GGA-PBEsol predicts that the gallium scandium indium oxide GaScIn2O6 [R3, no. 146] has a static dielectric constant of 15.1.
GGA-PBE predicts that ordered Zr0.5Ti0.5O2 [P2/c, no. 13] has a static dielectric constant of 29.6. Measurements on Zr0.5Ti0.5O2 (Pbcn) find a static permittivity of 43.1 (ceramic, cation-disordered, at 8.25 GHz).
GGA-PBEsol predicts that lutetium sesquioxide [R-3c, no. 167] has a static dielectric constant of 15.2. When Lu2O3 (Ia-3) is measured, the static permittivity is 12.9 (polycrystal, 298 K).
r²SCAN gives the magnesium zinc cadmium oxide MgZnCdO3 [Cm, no. 8] (remark: doubtful) a static dielectric constant of 8.4.
PBE+D3(BJ) gives Mg3CdO4 [P-43m] a static dielectric constant of 6.7.
r²SCAN gives Zn2Mg4S3Te3 [Cm, no. 8] a static dielectric constant of 8.2.
GGA-PBEsol gives ordered Hf0.25Zr0.75O2 [Amm2, no. 38] a static dielectric constant of 52.0.
GGA-PBE predicts that tetragonal PbTiO3 [P4mm] has a static dielectric constant of 33.2. Experimentally, it has a static permittivity of 200 (perovskite, approximate value).